Simulation summary

r2SCAN+rVV10 predicts that the reaction N-[C2H6ClSi]* + MoO2Cl2 → N-MoOCl2(O[C2H6ClSi])* at a full inhibitor layer of dichlorodimethylsilane (bound by SiMe2Cl2 + H* → SiC2H6Cl* + HCl; 2.6 per nm²), less one molecule per cell, on amorphous Si3N4 with surface densities of 4.3 NH2 and 4.3 NH per nm² (supercell area of 1.16 nm²) (remark: one patch of a glass that a learned potential made; the slab has a lower form) has an interatomic distance between the reacting silicon and oxygen atoms at the transition state of 1.71 Å, an interatomic distance between the reacting molybdenum and nitrogen atoms at the transition state of 2.13 Å and an interatomic distance between the reacting silicon and nitrogen atoms at the transition state of 2.33 Å.
r2SCAN+rVV10 gives the reaction O-[C3H9Si]* + MoO2Cl2 → O-MoOCl2(O[C3H9Si])* at a full inhibitor layer of (diethylamino)trimethylsilane (bound by SiMe3(NEt2) + H* → SiC3H9* + C4H11N; 2.7 per nm²) on non-crystalline Al2O3 with 7.2 surface OH groups per square nanometer (supercell area of 1.11 nm²) (remark: one patch of a glass that a learned potential made; the slab has a lower form) a shorter of the two Si-O distances involved in the reaction at the transition state of 1.90 Å, a longer active Si-O distance in the transition state of 1.95 Å and an interatomic distance between the reacting molybdenum and oxygen atoms at the transition state of 2.08 Å.